Simulation summary

When Al2 Cu3 O6 Y1 (C2/m) is calculated with MACE-MPA-0 (machine-learned potential), the bulk elastic modulus is 140 GPa.